First-principles data

| crystal | symmetry | method | result | experimental value |
|---|---|---|---|---|
| SrPd9Bi2P3 | P63/mmc | r²SCAN | volumetric mass density 8.93 g/cc; energy relative to the most stable decomposition products 57 meV atom⁻¹; cohesive energy per atom 4.10 eV/atom; electronic density of states at the Fermi level N(EF) 0.42 per eV per atom | - |
| Sc5Tl3 | P63/mcm | GGA-PBEsol | volumetric mass density 7.48 g/cc; electronic density of states at the Fermi level N(EF) 1.24 per eV per atom | - |
| KScSe2 | R-3m | GGA-PBEsol | volumetric mass density 3.98 g/cc | - |
| cubic CoO | Fm-3m | r²SCAN | volumetric mass density 6.58 g/cc; energy relative to the most stable decomposition products 120 meV atom⁻¹; cohesive energy per atom 4.86 eV/atom | density 6.45 g/cm³ (fcc), cohesive energy 911.8 kJ/mol (298.15 K, atomisation enthalpy at 298 K) |
| SrAcAlO4 | Cmcm | r²SCAN | volumetric mass density 7.24 g/cc; energy relative to the most stable decomposition products 10 meV atom⁻¹; cohesive energy per atom 6.31 eV/atom | - |
| HoAgSb2 | P4/nmm | GGA-PBEsol | volumetric mass density 9.25 g/cc; electronic density of states at the Fermi level N(EF) 0.28 per eV per atom | - |
| Ge2SiH | P-3 | r²SCAN+rVV10 | volumetric mass density 4.01 g/cc | - |
| BaPdH3 | I4/mcm | GGA-PBEsol | volumetric mass density 6.59 g/cc; electronic density of states at the Fermi level N(EF) 0.20 per eV per atom | - |